Calculated properties

1. YInV2O8 [I-4], neutral V vacancy (site 2 of 2), 24-atom cell: PBEsol+U total magnetic moment per cell 5 μ_B, largest local magnetic moment (spin contribution) 0.958 μ_B
2. HfZrN2 [P-6m2]: DFT (PBE) formation energy -1.72 eV/atom
3. rhombohedral MgAl [R$\bar{3}$m]: MS2 density of states within about 0.2 eV of the Fermi energy 0.420 states/eV per atom, ⟨v$_F$⟩ 11.46 10⁵ m/s
4. B2 CoGa(110) slab, film 12.2 angstroms in thickness: DFT (PBE) work function φ 4.80 eV
5. tetragonal Fe$_3$Co$_2$Ni [P4/mmm], Cu replacing Ni (Cu$_\text{Ni}$), substitution level 1/4: revTPSS density of states within about 0.4 eV of the Fermi energy 0.828 states/eV per atom, electron spin polarization in an energy window around E$_F$ -64.40 %, total magnetic moment per cell 50.72 μ_B, largest local magnetic moment (spin contribution) 2.831 μ_B
6. cubic AlSb [F$\bar{4}$3m]: r2SCAN+D3(BJ) B$_0$ 58 GPa [experiment: bulk modulus = 57.3 GPa (4-coordinated)]
7. 3R-MoS2 [R3m], sheet, 2 layers: PBE+D3(BJ) (remark: doubtful) CBM depth below vacuum 4.11 eV [experiment: MoS2 (P63/mmc): electron affinity = 4 eV]
8. monoclinic Bi$_2$BrI$_5$ [Cm]: PBE+D3(BJ) lowest optical-branch frequency at the BZ center (negative for an imaginary mode) 32.34 cm⁻¹